First-principles data

[TASK] substitutional vanadium on the silicon site in the vicinity of the polar-face 4H-SiC/SiO₂ interface, 1.3 Å from the SiO₂/4H-SiC(000-1) interface (C face, interface 2), on the SiC side, site bonded to 4 C (remark: one site in one model; shallow levels aren't counted; includes a wider rearrangement of the stack): thermodynamically stable charge state with E_F at the 4H-SiC valence band maximum = 1 e, most stable charge state when E_F lies at the CBM of 4H-SiC = -2 e